The reaction Ru(cymene)(chd·H)* + H2 → RuH(cymene)(chd·H)* + H* (with that H on an atom that held the fragment) on O-Ru(cymene)(chd·H)*-decorated amorphous HfO2 (6.7 OH per nm²), made by O-H* + Ru(cymene)(chd) → O-Ru(cymene)(chd·H)* (1.19 nm² supercell) was studied in r²SCAN+rVV10 (remark: not checked against measurements; a product has no bond to the surface, and might desorb; one patch of a glass that a learned potential made; other bonds change too), where its energy change of reaction from isolated reactants to adsorbed products equals -0.51 eV.